Computed values

r²SCAN run on Sn3Ir4MgSr2 [P-4m2], 119Sn Mössbauer spectroscopy finished: mean IS (vs. CaSnO3 or SnO2) = 1.54 mm/s
r²SCAN run on Sn4Ba5 [C2/m], 119Sn Mössbauer spectroscopy finished: mean IS (vs. CaSnO3 or SnO2) = 2.00 mm/s